First-principles data

With DFT (r2SCAN), we obtain for ordered Mg$_{0.4}$Zn$_{0.6}$O [I$\bar{4}$m2, no. 119] an electron effective mass of 0.28 m_e. With GW (G₀W₀@r2SCAN), we obtain for Cd$_{5}$SSe$_{3}$Te [R3m, no. 160] (at 8 GPa) a calculated band gap of 1.14 eV. Calculations on Co$_{3}$Cu [P4/mmm, no. 123] with SevenNet-l3i5 (machine-learned potential) yield a shear modulus (Hill average) of 59.70 GPa, a Young's modulus (Hill average) of 159.0 GPa, an elastic constant C11 of 304.4 GPa, an elastic constant C12 of 32.06 GPa, an elastic constant C13 of 128.8 GPa and an elastic constant C33 of 230.3 GPa. Calculations on Si$_{4}$C$_{3}$Ge [P$\bar{4}$3m, no. 215] (at 8 GPa) with HSE12 yield a calculated band gap of 0.00 eV.